Computed values

r2SCAN gives the (0001) surface of Hf6Pb3C4 (P63/mmc) a surface formation energy of 0.11 J/m².

r2SCAN gives the (010) CaReB₄ surface (Pbam) a surface formation energy of 2.55 J/m².

r2SCAN gives the (100) Hf₃InN surface (Pm-3m) a surface formation energy of 1.50 J/m².

r2SCAN predicts that the (0001) Ti₄HgCdZn₂B₇ surface (P-3m1) has a surface formation energy of 0.18 J/m².

r²SCAN+rVV10 gives the (001) Ba₁₀In₁₂OSe₉ surface (Cm) a surface formation energy of 0.24 J/m².

r2SCAN gives the (11-22) surface of Rb2Si4O9 (P63/m) (remark: perhaps lowered by a distortion) a surface formation energy of 1.38 J/m².

r²SCAN+U predicts that the (110) MgNiIr₅CdB₂ surface (Cmmm) (spin polarization neglected) has a surface formation energy of 1.94 J/m².

r2SCAN predicts that the (201) Ba₂Cd₃O₅ surface (C2/m) has a surface formation energy of 0.83 J/m².

PBEsol predicts that the (001) FeNb₂O₃ surface (P4/mmm) has a surface formation energy of 2.02 J/m².

r2SCAN gives the (112) surface of TaMo7Ge4Si12 (P4/mmm) a surface formation energy of 2.17 J/m².

r²SCAN+rVV10 predicts that the (10-1) ZnSnSbP surface (Cc) has a surface formation energy of 0.68 J/m².

r2SCAN predicts that the (110) GdCu₂O₄ surface (C2/c) (remark: may be polar) has a surface formation energy of 1.49 J/m².

r2SCAN predicts that the (211) surface of FeCo3Al4 (Im-3m) (no spin) has a surface formation energy of 3.05 J/m².

r²SCAN+rVV10 gives the (111) TlReO₄ surface (Pbcn) a surface formation energy of 0.23 J/m².

r2SCAN gives the (11-28) MgS surface (P6₃/mmc) a surface formation energy of 0.76 J/m².

r2SCAN predicts that the (100) MnFe₅Si₄ surface (Cmcm) has a surface formation energy of 1.66 J/m².

r2SCAN predicts that the (112) Y₂RuIr surface (P4/mmm) has a surface formation energy of 1.67 J/m².

r2SCAN predicts that the (101) Y₂Ru₂Sn surface (Immm) has a surface formation energy of 1.48 J/m².

r²SCAN+rVV10 predicts that the (0001) surface of CuGeSbTe (R-3m) has a surface formation energy of 0.24 J/m².

r2SCAN predicts that the (10-1) surface of β-Zn3(PO4)2 (P21/c) has a surface formation energy of 0.75 J/m².

r2SCAN predicts that the (110) NiSn surface (C2/m) (spin polarization neglected) has a surface formation energy of 1.13 J/m².

r²SCAN+rVV10 gives the (10-11) surface of CsYO2 (R-3m) a surface formation energy of 0.70 J/m².

r2SCAN predicts that the (100) Mn₁₁Ge₈ surface (Pnma) has a surface formation energy of 1.24 J/m².

r²SCAN+rVV10 gives the (011) surface of B5AsP4 (C2221) a surface formation energy of 2.19 J/m².

r2SCAN gives the (10-11) Be₃TaN₃ surface (P6₃/mmc) (remark: may be polar) a surface formation energy of 1.97 J/m².

r²SCAN+rVV10 gives the (10-17) ordered GaSe₀.₅S₀.₅ surface (R3m) (remark: may be polar) a surface formation energy of 0.68 J/m².

r2SCAN predicts that the (104) NiCu₂Au₅ surface (P4/mmm) has a surface formation energy of 1.09 J/m².

r²SCAN+rVV10 gives the (100) SnS₂ surface (Fd-3m) a surface formation energy of 0.52 J/m².

r2SCAN gives the (021) surface of Ba3Cu2ScInO5Te2 (Cmce) (remark: may be polar) a surface formation energy of 0.75 J/m².

r2SCAN predicts that the (02-1) Ni₁₃Pd₂ surface (P-1) has a surface formation energy of 2.12 J/m².

r2SCAN gives the (01-18) surface of Ta5CN4 (R-3m) a surface formation energy of 2.88 J/m².

r2SCAN gives the (10-10) surface of MgZrAs2 (P63mc) a surface formation energy of 0.83 J/m².